Simulation summary

crystal; space group; system; method; remark; WF [eV]
Sc5SiSe4; I4/m; (1 0 0) slab, 4.3 Å thick; DFT (PBEsol); -; 3.28
Li2AuSn2; I4_1/amd; (0 0 1) slab, 14.7 Å thick; PBEsol+D3; -; 3.80
Y2ZnIn; Fm-3m; (1 1 0) slab, 7.7 Å thick; TM; -; 3.74
Mg2NiGa3; -; slab model of the (010) surface, slab thickness of about 8 Å, surface indexed in the ordered cell; vdW-DF2; -; 4.13
Zr3NiCu2Al3; P-62m; (10-10) slab, 22.5 Å thick; DFT-LDA; -; 3.65
WN2; P6422; (11-20) surface, 12.6 Å film; HISS+SOC; -; 5.63
Hf3ZrTiSe10; -; Sb on the Se site (Sb_Se) (site 2 of 10) in a sheet, 1 out of 20; optPBE-vdW; doubtful; 5.59
Ti2Ta2Ru3Cu; R3m; (11-20) surface, 6.6 Å film; HSE06 hybrid DFT; -; 4.54
Zr4NiGa; P4/mcc; (101) surface, 6.1 Å film; DFT (PBEsol); -; 3.71
Mg4NbRh5; P4/mmm; (1 1 0) slab, 8.8 Å thick; DFT (PBEsol); -; 4.38
palladium(II) sulfide; P4_2/mmc; (1 0 1) slab, 6.0 Å thick; r2SCAN meta-GGA; -; 5.94
Pd2Au4In3; -; slab model of the (001) surface, roughly 8 angstroms thick, using the ordered phase's crystallographic axes, outermost indium atoms replaced by tin; BEEF-vdW; -; 4.76